Simulation summary

Crystal  Symmetry  System  Functional  Result
V₂WGe₆  C222, orthorhombic  (001) surface plane, 6.6 Å film  PET-OMAD-S (machine-learned potential)  surface formation energy 1.49 J m⁻²
orthorhombic KCNS  -  (010) surface plane, 6.6 Å film  PBEsol  electron affinity (EA) 1.83 eV